Computed values

In$_8$Pd$_4$La (space group I4/mmm) was studied in r²SCAN, where its reflectivity for light of wavelength 450 nm equals 54 %, its reflectivity for light of wavelength 550 nm equals 60 %, its reflectivity for light of wavelength 633 nm equals 60 % and its reflectivity for light of wavelength 650 nm equals 62 %.

Ga$_2$In (space group P6$_3$/mmc) was studied in r²SCAN, where its reflectivity for light of wavelength 450 nm equals 92 %, its reflectivity for light of wavelength 550 nm equals 92 %, its reflectivity for light of wavelength 633 nm equals 92 % and its reflectivity for light of wavelength 650 nm equals 91 %.

La2IrPd3Al4 (space group P-4m2) was studied in r²SCAN, where its reflectivity for light of wavelength 450 nm equals 47 %, its reflectivity for light of wavelength 550 nm equals 61 %, its reflectivity for light of wavelength 633 nm equals 58 % and its reflectivity for light of wavelength 650 nm equals 58 %.

Within r²SCAN, GaPd$_8$Te$_2$ (space group Immm) is found to have a reflectivity for light of wavelength 450 nm of 49 %, a reflectivity for light of wavelength 550 nm of 59 %, a reflectivity for light of wavelength 633 nm of 59 % and a reflectivity for light of wavelength 650 nm of 59 %.

Within r²SCAN, SnPt$_2$Y (space group P2$_1$/m) is found to have a reflectivity for light of wavelength 450 nm of 51 %, a reflectivity for light of wavelength 550 nm of 55 %, a reflectivity for light of wavelength 633 nm of 55 % and a reflectivity for light of wavelength 650 nm of 55 %.

SnRh$_5$ (space group C2/m) was studied in r²SCAN, where its reflectivity for light of wavelength 450 nm equals 67 %, its reflectivity for light of wavelength 550 nm equals 71 %, its reflectivity for light of wavelength 633 nm equals 74 % and its reflectivity for light of wavelength 650 nm equals 74 %.

Within r²SCAN, In$_3$Zn$_2$ (space group P6$_3$/mmc) is found to have a reflectivity for light of wavelength 450 nm of 84 %, a reflectivity for light of wavelength 550 nm of 84 %, a reflectivity for light of wavelength 633 nm of 84 % and a reflectivity for light of wavelength 650 nm of 84 %.

Within r²SCAN, In$_3$Mg$_4$ (space group I4/mmm) is found to have a reflectivity for light of wavelength 450 nm of 87 %, a reflectivity for light of wavelength 550 nm of 87 %, a reflectivity for light of wavelength 633 nm of 86 % and a reflectivity for light of wavelength 650 nm of 86 %.

Within r²SCAN, Zn$_4$Ni$_5$Nb (space group P4/mmm) is found to have a reflectivity for light of wavelength 450 nm of 48 %, a reflectivity for light of wavelength 550 nm of 58 %, a reflectivity for light of wavelength 633 nm of 63 % and a reflectivity for light of wavelength 650 nm of 64 %.

Within r²SCAN, SrPdAgGa2 (space group P4/nmm) is found to have a reflectivity for light of wavelength 450 nm of 58 %, a reflectivity for light of wavelength 550 nm of 74 %, a reflectivity for light of wavelength 633 nm of 76 % and a reflectivity for light of wavelength 650 nm of 76 %.

PdSrP (space group P2$_1$3) was studied in r²SCAN, where its reflectivity for light of wavelength 450 nm equals 37 %, its reflectivity for light of wavelength 550 nm equals 44 %, its reflectivity for light of wavelength 633 nm equals 41 % and its reflectivity for light of wavelength 650 nm equals 39 %.

Within r²SCAN, TlSc (space group P4/mmm) is found to have a reflectivity for light of wavelength 450 nm of 52 %, a reflectivity for light of wavelength 550 nm of 54 %, a reflectivity for light of wavelength 633 nm of 53 % and a reflectivity for light of wavelength 650 nm of 52 %.

Within r²SCAN, Mo$_3$ZrB$_2$C$_2$ (space group Amm2) is found to have a reflectivity for light of wavelength 450 nm of 49 %, a reflectivity for light of wavelength 550 nm of 52 %, a reflectivity for light of wavelength 633 nm of 53 % and a reflectivity for light of wavelength 650 nm of 53 %.

Within r²SCAN, SnRh$_4$Zr$_3$ (space group Pm) is found to have a reflectivity for light of wavelength 450 nm of 49 %, a reflectivity for light of wavelength 550 nm of 52 %, a reflectivity for light of wavelength 633 nm of 49 % and a reflectivity for light of wavelength 650 nm of 50 %.

Within r²SCAN, GaNi$_9$Sb$_2$ (space group P4/mmm) is found to have a reflectivity for light of wavelength 450 nm of 51 %, a reflectivity for light of wavelength 550 nm of 63 %, a reflectivity for light of wavelength 633 nm of 69 % and a reflectivity for light of wavelength 650 nm of 69 %.

Sr6Bi2NS (space group Fm-3m) was studied in r2SCAN+rVV10, where its reflectivity for light of wavelength 450 nm equals 37 %, its reflectivity for light of wavelength 550 nm equals 29 %, its reflectivity for light of wavelength 633 nm equals 22 % and its reflectivity for light of wavelength 650 nm equals 21 %.